| Compound | Symmetry | System | Theory | Result |
|---|---|---|---|---|
| Ru3Co2NiAl6 | Cmmm | on the lattice of Ru3NiPt2Al6 | DFT (r2SCAN) | theoretical bandgap energy 0.00 eV |
| GeBiSbTe4 | P2/m | - | DFT-PBE | volume per atom 31.4 Å³ per atom |